Experimentally, SiSe2 (phase not stated) has a band gap of 2.4 eV.
Task: estimate the hybrid DFT (HSE06) result for orthorhombic SiSe₂.
Answer: theoretical E_gap 2.6 eV

Q: What does DFT (r2SCAN) give for Rh₆BaSi₄ [P6̄m2, no. 187]?
A: The ΔHf is -0.8 eV/atom.